First-principles data

Formula, Symmetry, System, Functional, Remark, Hf-177 isotropic HFCC [MHz], ¹⁷⁷Hf anisotropic hyperfine parameter b (A∥ = a + 2b) [MHz]
HfZrO4, Pc, "N on O's site next to W on Hf's site, polar orthorhombic phase, Hf and Zr in alternate (001) planes, charge -1, spin 1, on the O site with 2 Hf and 2 Zr at a mean 2.19 Å, about C1 symmetry, nucleus: Hf with 6 O at 2.06 to 2.24 Å and 1 N at 2.19 Å, 3.42 Å from the atom with the most spin", PBEsol on HSE06 geometries, hardly checked against measurements for such a metal; the isotropic part lacks core polarization, 14.4, 0.57